Task: estimate the PBEsol result for the band of the Si-O stretch of OH bonded to Si (mixed with the motion of the slab's own bonds; the lower in wavenumber of 2 such; one mode per cell) at the reacting site before the step Al-O-H* + Hf(NMe2)4 → Al-O-Hf(NMe2)3* + HNMe2 (earlier: AlMe3 monomer binds at O-H and loses Me as CH4, then H2O replaces the grafted group's Me with OH, releasing CH4 (twice)) on hydroxylated α-cristobalite SiO2(101) (single silanols, 4.9 OH/nm²) (slab model with a cell area of 1.6 nm²).
Answer: mean length of the stretching bonds 1.651 Å